DFT results

## Si3Ge (P-4m2) with C on 12.5% of the Ge sites (1.5×10²¹ cm⁻³), ordered alloy, periodic array of neutral dopants, at the undoped r2SCAN lattice, no spin-orbit coupling
TASK on r2SCAN geometries results
remark: not checked against measurements
scattering potential of the dopant for conduction electrons (product of cell volume and r.m.s. matrix element, wave vector change 1.14 Å⁻¹, 0.20 eV from the band edge): 10 eV Å³

## InGaZnO4 (R3m) with Al on 25% of the Ga sites (3.1×10²¹ cm⁻³), crystal with Ga and Zn in separate layers, periodic array of neutral dopants, at the undoped r2SCAN lattice, no spin-orbit coupling
LAK on r2SCAN geometries results
remark: not checked against measurements
scattering potential of the dopant for conduction electrons (product of cell volume and r.m.s. matrix element, wave vector change 1.12 Å⁻¹, 2.69 eV from the band edge): 23 eV Å³

## 4H-SiC (P63mc) with As on 2.78% of the Si sites (1.3×10²¹ cm⁻³), periodic array of neutral dopants, site beside 4 C (quasi-cubic), at the undoped r2SCAN lattice, site symmetry 3m, no spin-orbit coupling
r2SCAN results
remark: not checked against measurements; another form is close in energy, and other methods may prefer it
scattering potential of the dopant for conduction electrons (product of cell volume and r.m.s. matrix element, wave vector change 0.79 Å⁻¹, 0.40 eV from the band edge): 23 eV Å³

## heavily Mg-doped ZnO (P6₃mc) at a doping level of 5.9×10²⁰ cm⁻³ (1.39% of Zn replaced), periodic charge-neutral doping, pristine r2SCAN lattice constants, SOC not included
LAK on r2SCAN geometries results
remark: not checked against measurements
scattering potential of the dopant for conduction electrons (product of cell volume and r.m.s. matrix element, wave vector change 0.40 Å⁻¹, 0.54 eV from the band edge): 26 eV Å³

## β-Ga2O3 (C2/m) with F on 1.67% of the O sites (9.5×10²⁰ cm⁻³), periodic array of neutral dopants, site beside 3 Ga (1 of them tetrahedral), at the undoped r2SCAN lattice, site symmetry m, no spin-orbit coupling
HSE06 on r2SCAN geometries results
remark: not checked against measurements; another form is close in energy, and other methods may prefer it
scattering potential of the dopant for conduction electrons (product of cell volume and r.m.s. matrix element, wave vector change 0.67 Å⁻¹, 1.19 eV from the band edge): 59 eV Å³

## P63mc ZnO containing 1.2×10²¹ cm⁻³ of In_Zn substitutional defects (2.78% of Zn sites), periodic charge-neutral doping, pristine r2SCAN lattice constants, SOC not included
HSE06 on r2SCAN geometries results
remark: not checked against measurements
scattering potential of the dopant for conduction electrons (product of cell volume and r.m.s. matrix element, wave vector change 0.60 Å⁻¹, 1.05 eV from the band edge): 130 eV Å³

## InGaZnO4 in the R3m structure with 25% Y occupancy of the In positions (dopant density 3.1×10²¹ cm⁻³), Ga/Zn layer-ordered crystal, periodic neutral dopants, pristine r2SCAN cell, no SOC
HSE06 on r2SCAN geometries results
remark: not checked against measurements
scattering potential of the dopant for conduction electrons (product of cell volume and r.m.s. matrix element, wave vector change 1.12 Å⁻¹, 2.69 eV from the band edge): 15 eV Å³

## diamond-cubic Ge (Fd-3m) with 3.12% of its atoms replaced by Bi (1.4×10²¹ cm⁻³), neutral dopants arranged periodically, fixed undoped r2SCAN cell, without spin-orbit interaction, E_c evaluated at L
r2SCAN results
remark: not checked against measurements
scattering potential of the dopant for conduction electrons (product of cell volume and r.m.s. matrix element, wave vector change 1.11 Å⁻¹, 0.03 eV from the band edge): 46 eV Å³

## P63mc GaN containing 2.7×10²¹ cm⁻³ of Ge_Ga substitutional defects (6.25% of Ga sites), periodic charge-neutral doping, pristine r2SCAN lattice constants, SOC not included
r2SCAN results
remark: not checked against measurements
scattering potential of the dopant for conduction electrons (product of cell volume and r.m.s. matrix element, wave vector change 0.61 Å⁻¹, 1.21 eV from the band edge): 80 eV Å³

## bulk GaAs (F-43m) in which Te substitutes for 6.25% of the As (N_Te = 1.4×10²¹ cm⁻³), periodic charge-neutral doping, pristine r2SCAN lattice constants, SOC not included
LAK on r2SCAN geometries results
remark: not checked against measurements
scattering potential of the dopant for conduction electrons (product of cell volume and r.m.s. matrix element, wave vector change 1.11 Å⁻¹, 0.41 eV from the band edge): 11 eV Å³

## 3C-SiC (F-43m) with Ge on 0.926% of the C sites (4.5×10²⁰ cm⁻³), periodic array of neutral dopants, at the undoped r2SCAN lattice, no spin-orbit coupling
LAK on r2SCAN geometries results
remark: not checked against measurements
scattering potential of the dopant for conduction electrons (product of cell volume and r.m.s. matrix element, wave vector change 1.44 Å⁻¹, 0.00 eV from the band edge): 70 eV Å³

## Si3Ge:Te (P-4m2, [Te] = 7.5×10²⁰ cm⁻³, 2.08% of Si sites), ordered alloy, periodic array of neutral dopants, site beside 2 Si and 2 Ge, at the undoped r2SCAN lattice, site symmetry mm2, no spin-orbit coupling
HSE06 on r2SCAN geometries results
remark: not checked against measurements; another form is close in energy, and other methods may prefer it
scattering potential of the dopant for conduction electrons (product of cell volume and r.m.s. matrix element, wave vector change 0.57 Å⁻¹, 0.21 eV from the band edge): 31 eV Å³